When galena (PbS) (space group Fm-3m) (+1.5% shear strain between [110] and [001]) is calculated with rev-vdW-DF2, the lowest ω_opt(Γ) (< 0 if imaginary) is 45.73 cm^-1.

We ran vdW-DF3-opt1 on monoclinic Cu2SiS3 (space group Cc) (ε_[001] = +3.6%, uniaxial) and found that its strain energy Es is 6.487 meV/atom and its stress along the uniaxial loading direction (positive for tension) is 3.591 GPa.

We ran MACE-MPA-0 (machine-learned potential) on Al4Pb (space group I4/m) and found that its ΔHf is 0.23 eV/atom.

We ran DFT (r2SCAN) on monoclinic In2Ga2PNAs2 (space group Pm) and found that its V/N is 21.4 Å³ per atom.

We ran hybrid DFT (HSE06) on hexagonal VAuAl (space group P63/mmc) (remark: not the ground state; without LO-TO splitting) and found that its highest-frequency Γ mode without LO–TO splitting is 310 cm^-1.

We ran hybrid DFT (HSE06) on monoclinic RbBe2F5 (space group C2) (+3% shear deformation between [010] and [100]) and found that its calculated minimum direct energy gap is 9.618 eV.

We ran MACE-MPA-0 (machine-learned potential) on cubic Ta3Ni (space group Pm-3n) and found that its G_Hill is 84.75 GPa, its Hill Young's modulus EH is 218.5 GPa, its elastic modulus C11 is 327.3 GPa, its elastic modulus C12 is 95.35 GPa, its elastic modulus C44 is 68.56 GPa and its ω_max(Γ) of the simulation cell is 116.7 cm^-1.

We ran AM05 on CsRbIn2Cl6 (space group Cm) and found that its effective mass of electrons is 1.36 m_e.